Simulation summary

compound  space group  system  method  remark  result
SO3  P21/c  +2% biaxial strain parallel to (010)  rVV10  -  calculated minimum direct energy gap 4.843 eV
ReIr5  Cmmm  (001) in-plane biaxial strain of +3%, no out-of-plane cell relaxation  r2SCAN  without LO-TO splitting  highest optical phonon frequency at Γ 181 cm⁻¹
CsNaHgSe2  I-4m2  -  WC  -  electron effective mass m* 0.12 m_e
CsNaSeF6  P312  +1% biaxial strain parallel to (0001)  r2SCAN  -  atomic volume 20.4 Å³/atom
Mg3Ca  Pm-3m  -  LDA  -  mean density of states in a window of roughly ±0.2 eV centred on EF 0.636 states/eV per atom; ⟨vF⟩ 7.098 10⁵ m/s
Na2TlPO4  Imm2  -  DD-r2SCANH  -  calculated minimum direct energy gap 6.162 eV
MgZn5Te6  P3m1  +1.6% biaxial strain parallel to (10-10)  r2SCAN  -  calculated E_gap 1.64 eV
NbSe  P63/mmc  -  r2SCAN  -  ρ 8.002 g/cm^3; average nearest-neighbor distance ⟨dNN⟩ 2.642 Å; unit-cell edge length a 3.433 Å; c-axis length 6.989 Å; average Se-site bond length (6 nearest neighbors) 2.642 Å
In2Ga2AsP3  P3m1  lattice fixed to that of In2Al2AsP3  HSE06  -  calculated E_gap 0.85 eV
SnSi4C  Imm2  under 12 GPa  OFR2  -  atomic volume 16.7 Å³/atom
Au5In  P-6m2  -  PBEsol  -  ΔEf 0.02 eV atom⁻¹
Pd2Ga3  P-3m1  -  PET-OMat-S (machine-learned potential)  -  elastic constant C44 24.89 GPa; νH 0.364; aggregate compressional wave velocity VP 4.079 km s⁻¹; isotropic aggregate VS 1.887 km s⁻¹; ΘD (elastic) 246.1 K